crystal & case & theory & shortest bond length between an Si atom of the adsorbate and an Nb atom of the surface [angstrom] \\
\hline
SiH$_{4}$ adsorbed on the bare (110) facet of Nb & coverage 0.81 per nm², reacted: split into SiH (on Nb) and 3 × H (on Nb), 3 Si-H bonds opened & vdW-DF2 & 2.50 \\